crystal & symmetry & case & functional & remark & isotropic ⁵⁷Fe hyperfine coupling a [MHz] & axial ⁵⁷Fe hyperfine coupling b (A∥ = a + 2b) [MHz] \\
\hline
Si-I & - & In$_{Si}$-Fe$_{i}$ complex, charge +1, spin 2, about Cs symmetry, nucleus: Fe with 9 Si at 2.41 to 2.85 Å and 1 In at 2.77 Å, part of the defect and with the most spin & DD-PBE0 on HSE06 geometries & transition-metal guests' couplings missed their lab check; the orbital term is left out, and may be large & -9.61 & 1.75 \\
baddeleyite-type HfO$_{2}$ & - & Fe$_{i}$, charge +1, spin 3/2, about Ci symmetry, nucleus: Fe with 4 O at 2.01 to 2.04 Å and 2 Hf at 2.48 Å, part of the defect and with the most spin & PBEsol on HSE06 geometries & transition-metal guests' couplings missed their lab check; the orbital term is left out, and may be large & -12.3 & -8.54 \\
rutile (TiO$_{2}$) & - & Fe$_{Ti}$, charge 0, spin 2, about D2h symmetry, nucleus: Fe with 6 O at 1.87 to 2.06 Å, part of the defect and with the most spin & DD-PBE0 on HSE06 geometries & transition-metal guests' couplings missed their lab check; the orbital term is left out, and may be large & -13.8 & 3.53 \\
wurtzite GaN & P6$_{3}$mc, hexagonal & Fe$_{Ga}$, charge -1, spin 2, about Cs symmetry, nucleus: Fe with 4 N at 2.03 to 2.06 Å, part of the defect and with the most spin & r²SCAN on HSE06 geometries & transition-metal guests' couplings missed their lab check; the orbital term is left out, and may be large & -10.4 & 5.28 \\
α-Al$_{2}$O$_{3}$ & R$\bar{3}$c, rhombohedral & Fe$_{Al}$, charge +2, spin 3/2, about C3 symmetry, nucleus: Fe with 6 O at 1.80 to 1.91 Å, part of the defect and with the most spin & HSE06 & transition-metal guests' couplings missed their lab check; the orbital term is left out, and may be large & -14.2 & 0.04 \\
quartz (SiO$_{2}$) & P3$_{2}$21, trigonal & Fe$_{i}$, charge +2, spin 2, about C1 symmetry, nucleus: Fe with 5 O at 2.00 to 2.31 Å, part of the defect and with the most spin & HSE06 & transition-metal guests' couplings missed their lab check; the orbital term is left out, and may be large & -16.7 & 5.75 \\
4H-SiC & - & Fe$_{Si}$, 4H polytype, charge +1, spin 3/2, on the hexagonal site of Si, about C3v symmetry, nucleus: Fe with 4 C at 1.94 to 1.95 Å, part of the defect and with the most spin & PBEsol on HSE06 geometries & transition-metal guests' couplings missed their lab check; the ground state is unsure; not a gapped ground state in this method; the orbital term is left out, and may be large & -7.99 & 3.67 \\